DFT results

Nb2O5 (100) (C2/c) on top of SiO2 (10-10) (P3221) / r2SCAN+rVV10 with HSE06 band edges / VBM of Nb2O5 relative to SiO2 1.07 eV / CBM of Nb2O5 relative to SiO2 -2.68 eV
InGaO3 (10-10) (P63/mmc) on top of BaZnOS (110) (Cmcm) / r2SCAN+rVV10 with HSE06 band edges / VBM of InGaO3 relative to BaZnOS -1.52 eV / CBM of InGaO3 relative to BaZnOS -1.61 eV
Pnma MoO3(100) on P3121 Se(10-10) / r2SCAN+rVV10 with HSE06 band edges / VBM of MoO3 relative to Se -2.98 eV / CBM of MoO3 relative to Se -1.36 eV
Sr3Ti2O7 (001) (I4/mmm) on top of BaTiO3 (100) (P4mm) / r2SCAN+rVV10 with HSE06 band edges / VBM of Sr3Ti2O7 relative to BaTiO3 -0.244 eV / CBM of Sr3Ti2O7 relative to BaTiO3 -0.0759 eV
Zn2SnO4 (001) (Imma) [spinel (100)] on top of CdSnAs2 (100) (I-42d), fit 2 / r2SCAN+rVV10 with HSE06 band edges / VBM of Zn2SnO4 relative to CdSnAs2 -2.48 eV / CBM of Zn2SnO4 relative to CdSnAs2 0.143 eV
I-42d CuBS2(110) on P63/mmc MoS2(0001) / r2SCAN+rVV10 with HSE06 band edges / VBM of CuBS2 relative to MoS2 -0.367 eV / CBM of CuBS2 relative to MoS2 0.923 eV
R-3c IrF3(0001) on R-3c Al2O3(0001) / r2SCAN+rVV10 with HSE06 band edges / VBM of IrF3 relative to Al2O3 0.890 eV / CBM of IrF3 relative to Al2O3 -4.08 eV
RbDyS2 (10-14) (R-3m) on top of WSe2 (0001) (P63/mmc) / r2SCAN+rVV10 with HSE06 band edges (remark: 4f levels left out) / VBM of RbDyS2 relative to WSe2 -0.145 eV / CBM of RbDyS2 relative to WSe2 1.58 eV